DFT-r2SCAN run on bixbyite diindium trioxide (space group #206), Be incorporated on the In sublattice (Be(In)), charge -1, on the In site with 6 O at 2.13 to 2.23 Å (remark: such values missed their lab check, which had only other elements) finished: In 3d ΔBE (initial state, defective minus perfect crystal, 2-atom average at 3.2 Å from the defect center) = -0.23 eV, initial-state In 3d core-level binding-energy shift relative to the perfect crystal (single atom 3.3 Å from the defect center, lower value of the 2 inequivalent sites at that distance) = -0.47 eV, initial-state In 3d core-level shift (CLS, binding-energy scale) from pristine bulk for one atom in the shell 3.3 Å from the defect center, higher in value of the shell's 2 site classes = -0.15 eV, initial-state In 3d core-level binding-energy shift relative to the perfect crystal (single atom 3.4 Å from the defect center, lower value of the 2 inequivalent sites at that distance) = -0.44 eV, initial-state In 3d core-level shift (CLS, binding-energy scale) from pristine bulk for one atom in the shell 3.4 Å from the defect center, higher in value of the shell's 2 site classes = -0.23 eV, In 3d initial-state CLS (binding-energy scale, perfect-crystal reference) of one atom at a distance of 3.5 Å from the defect centre = -0.31 eV
ωB97M-V//ωB97X-D3(BJ) run on gas-phase ion-pair formation e⁻ + GeEtCl3 → GeCl3⁻ + C2H5⁺ + e⁻ (remark: not checked against measurements) finished: Eth (thermochemical, 0 K) = 7.36 eV
unimolecular rate theory on CCSD(T)//PBE0-D3(BJ) run on gaseous Ir(C2H4)2Cp, 10 Pa in 100 Pa of N2 (remark: the same calculation in ωB97M-V missed its lab check on main-group rates) finished: common logarithm of the upper bound to the total one-step unimolecular thermal decomposition rate in s⁻¹ at 100 °C = -10.0, common logarithm of the upper bound to the total one-step unimolecular thermal decomposition rate in s⁻¹ at 200 °C = -4.0, common logarithm of the upper bound to the total one-step unimolecular thermal decomposition rate in s⁻¹ at 300 °C = -0.1, common logarithm of the upper bound to the total one-step unimolecular thermal decomposition rate in s⁻¹ at 400 °C = 2.7, lower bound on the temperature at which the total one-step unimolecular decomposition rate reaches 0.01 s⁻¹ = 245 °C
r2SCAN+rVV10 run on freestanding HfO2 membrane with (011) faces and 8 cation layers, derived from the polar oIII polymorph (Pca2_1), polar axis c, with 2 × (OH⁻ added on the positive face and H⁺ added on the negative face) per 37 Å² cell (remark: not checked against measurements; includes the effect of the field from its faces' net charge; it may have no barrier to the lower form; rough, as the bare film leaves this phase; only metastable) finished: reaction energy relative to the bare film per pair of charges added to the surfaces, with uptake of H2O (negative if favorable) = -1.174 eV
r2SCAN+rVV10//rev-vdW-DF2 run on Ru(C2H5)* → Ru(CH3CH)* + H* on Ru(10-15) (remark: this method puts whole depositions too far uphill) finished: reaction energy relative to isolated adsorbed species, without coadsorbate interactions = -0.28 eV
DFT (LDA) run on Hf0.5Zr0.5O2 (polar orthorhombic Pca2₁) doped with Ba on 3.12% of the cation sublattice and charge-balanced by vacancies on 1.56% of O sites, (001) film at +1% biaxial strain, one quasi-random Zr16Hf15BaO63 cell (remark: not checked against measurements) finished: mean static dielectric constant at fixed strain = 24.1, film k value (static, out-of-plane, fixed strain) = 24.9, ε∞ (mean) = 5.31, static dielectric constant for E ∥ a (long axis), clamped cell = 21.4, static dielectric constant along b at fixed strain = 26.1, εcc(0) at fixed strain, c being the polar axis = 24.9
r2SCAN ΔSCF on r2SCAN+rVV10 geometries run on (0001)-oriented α-Al2O3 with its surface hydroxylated to 15.3 bridging OH per nm², surface O atom (bonded to 2 Al, and to Al of the adsorbate; accepting an H bond from O; level with the adsorbate-free surface's top heavy atom) beside the adsorbed product of the step O-H* + AlMe2(OiPr) → O-AlMe(OiPr)* + CH4, coverage 0.73 per nm² (remark: its lab check passed, but had no case like this; the product may have lower forms) finished: O 1s XPS peak position on a binding-energy scale zeroed at the adsorbate-free surface's vacuum level and calibrated with one measured line = 533.88 eV, ΔBE(O 1s) vs. the substrate peak = -0.36 eV, O 1s XPS shift due to initial-state effects, measured from the substrate's own peak = -0.68 eV, O 1s XPS shift due to final-state effects, measured from the substrate's own peak = 0.32 eV
PBE0-D3(BJ)//ωB97X-D3(BJ) (ωB97X-V for some structures) run on Ru(C6H6) + N2O → RuO(C6H6) + N2 (O transfer, gas phase) (remark: the same calculation in ωB97M-V missed its lab check on transition metals' reaction enthalpies) finished: molar reaction enthalpy ΔrH at T = 298 K = -289.8 kJ/mol
optB88-vdW//rev-vdW-DF2 run on ring species cyclo[C(CH)CCCHCH] adsorbed on Si-terminated IrSi(011), axes ordered b < a < c (remark: the same calculation in rev-vdW-DF2 missed its lab check) finished: formation energy ΔEf with respect to gaseous CH4 and H2 = 7.36 eV
RPBE//r2SCAN+rVV10 run on hydroxylated MgO(111) with 13.1 μ-OH per nm², reaction O-H* + O-Mg(C5H5)* → (O)2Mg* + CpH (later ligand exchange; following O-H* + MgCp2 → O-Mg(C5H5)* + CpH; the grafted Mg is bonded to one O and two OH of the surface), 0.91 nm² cell (remark: not checked against measurements) finished: ΔE_rxn (separated products) = 1.85 eV
HSE06 on r2SCAN geometries run on amorphous InGaZnO4 (a-InGaZnO4), O atom (bonded to 2 Ga and 1 Zn; 2.00 Å from the defect) at an O vacancy (charge +2; the missing O was bonded to 2 Ga and 1 Zn; nearest metals Ga at 1.6 Å, Zn at 1.9 Å, Zn at 2.5 Å, Ga at 2.8 Å and Zn at 3.1 Å) (remark: such values missed their lab check; a learned potential made the glass; includes a lasting rearrangement of the glass) finished: ¹⁷O QCC (C_Q) = 5.25 MHz
PBE0-D3(BJ)//ωB97X-D3(BJ) run on dissociative electron attachment to gas-phase Cu(PF3) giving PF3⁻ and Cu (remark: not checked against measurements) finished: Eth (thermochemical, 0 K) = 0.54 eV